Calculated properties

trigonal Ba3Nb2O9Sr in P-3m1, #164
functional: r²SCAN
remark: doubtful: the result may have an error that comes from the set-up or the analysis
CBM effective mass: 0.93 mₑ